Computed values

| crystal | case | method | remark | C 1s core ionization energy (relative to the vacuum level of the surface with no adsorbate, calibrated using one experimental peak) [eV] |
|---|---|---|---|---|
| OSiMe3- and OH-terminated amorphous SiO<sub>2</sub> (2.1 and 2.1 per nm², respectively) | C atom (in C11H20O2; bonded to H and 2 C) of reacted 2,2,6,6-tetramethyl-3,5-heptanedione (enol) (turned into C12H23O2 (with CH3 from the slab, on Si)), adsorption density 0.69 nm⁻² | HSE06 ΔSCF on r²SCAN+rVV10 geometries | its lab check passed, but had no case like this; one small patch, and a learned potential made the glass; the surface is metastable, as it has a lower form; other products may be lower | 288.46 |
| pristine β-Si<sub>3</sub>N<sub>4</sub>(10-10) | C atom (bonded to 2 H, C and S) of intact adsorbed EtSH, adsorption density 0.76 nm⁻² | r²SCAN ΔSCF on r²SCAN+rVV10 geometries | its lab check passed, but had no case like this; less sure, as electrons probably drifted into a level that the hole pulls down | 292.16 |
| fluorinated monoclinic HfO2(001), with 7.6 bridging F per nm² | C atom (bonded to 3 H and C; one of 2 alike) of intact adsorbed Ru(EtCp)2, coverage 0.95 per nm² | PBEsol ΔSCF on r²SCAN+rVV10 geometries | its lab check passed, but had no case like this; one of several forms of this termination; the surface is metastable, as it has a lower form | 289.86 |